According to B3LYP-D4/C-PCM, the fourth transition state in the aqueous oxidation of the Cd-Te bond of Cd(OH)(H2O)2-TeH (a cluster model of CdTe) by Br2 (3 further explicit waters, etchant at 1 mol/L, multistep oxidation; at this point: Cd-Br forms and Cd-Te breaks) (remark: the vibrations don't confirm a saddle) has a Cd-Te distance (bond to the leaving group) of 3.677 Å, a magnitude of the imaginary frequency of 2 cm-1, a Cd-Br distance (forming bond) of 2.718 Å and an angle between the forming bond and the bond to the leaving group of 53 degrees.